Simulation summary

| Formula | Space group | System | Method | Result |
|---|---|---|---|---|
| monoclinic AlBN$_{2}$ | Cm | +1% biaxial strain in the (100) plane, other dimensions held | rev-vdW-DF2 | strain-induced change in total energy 3.865 meV per atom; avg. in-plane stress (+ = tension) 6.838 GPa |
| Sr2CdTeO6 | Fm-3m | - | MACE-MPA-0 (machine-learned potential) | compression modulus 108 GPa |